Calculated properties

aqueous [CrCl6]³⁻, octahedral, quartet; ωB97M-V/SMD//B3LYP-D4 with no outer waters; highest occupied orbital eigenvalue εH: -8.604 eV; ε_LUMO (orbital may be diffuse): 0.259 eV; implicit-solvent free energy of solvation: -1494.3 kJ mol⁻¹; dipole moment about the center of mass: 0.01 D
hydrogenated amorphous silicon carbide (SiC:H) with 42% H (modelled as Si40C44H60), reaction Si-H + NH3 → Si-NH2 + H2 of one molecule with one Si-H bond, at one 1.5 Å bond picked for a low product, with the attacked Si bonded to 1 H and 3 C, and the leaving H to 1 Si; r2SCAN+rVV10 (remark: not checked against measurements; the glass is a bond-switching model; other bonds change too); energy of the unreacted molecule adjacent to the bond vs. the isolated molecule and guest-free glass: 0.57 eV